Formula & Space group & System & Functional & Remark & Result \\
\hline
Ta$_2$WMoN$_4$ (tantalum tungsten molybdenum nitride) & P3m1 & pressurized to 4 GPa & r2SCAN meta-GGA & - & volume 10 Å3/atom \\
nitrosyl fluoride & P2$_1$2$_1$2$_1$ & - & rVV10 & - & theoretical bandgap energy 2.7 eV \\
intermetallic Cd$_4$Cu$_3$ & I4/mmm & - & GGA-PBEsol & without LO-TO splitting & top zone-centre optical mode 202 cm^-1 \\
Ti4TaCrC4 & P3m1 & - & PET-OMat-S (machine-learned potential) & - & volume 12 Å3/atom \\